Simulation summary

PBEsol ΔSCF on r2SCAN+rVV10 geometries gives a surface Ti atom (bonded to 5 O, and to N of the adsorbate; 0.8 Å below the adsorbate-free surface's top heavy atom) beside intact adsorbed aniline on clean (101)-oriented anatase-type TiO<sub>2</sub> surface (adsorption density 0.86 nm⁻²) (remark: its calibration, in a metal, may not carry over; less sure, as electrons probably drifted into a level that the hole pulls down; less sure for a transition metal in a compound) a core-level Ti 2p3/2 binding energy (from the vacuum level of the adsorbate-free surface, calibrated to one measured line) of 462.85 eV.